1. Ag3Al5 (Amm2): EAM (force field) (remark: doubtful: it relaxed to a cell whose proportions differ from the given one's by over 8%; without LO-TO splitting) ω_max(Γ) 271 cm^-1
2. B3As2Sb (I-4m2), ε_biax = -2% in the (001) plane: GW (G0W0 from PBEsol) calculated lowest direct bandgap 1.514 eV
3. Gd3C (Immm): DFT (PBEsol) mass density 7.996 g cm⁻³, mean nearest-neighbour distance 2.466 angstrom, unit cell dimension a 3.563 angstrom, cell parameter along the b axis 5.010 angstrom, c 11.26 angstrom, average distance from the Gd site to its 2 nearest neighbors 2.470 angstrom
4. Sr3CuAg2As3 (R32), 4 GPa: hybrid DFT (HSE06) DOS near E_F (about ±0.2 eV) 0.059 states/eV per atom